First-principles data

formula  case  functional  remark  Bader charge of H [e]
substitutional H on an O site (H_O) in amorphous InGaZnO4 quenched at 270 K/ps  0 charge state, H–Zn bond lengths 1.63 Å and 1.68 Å, shortest H···O distance 2.56 Å  DFT-r2SCAN  a learned potential made the glass  -0.44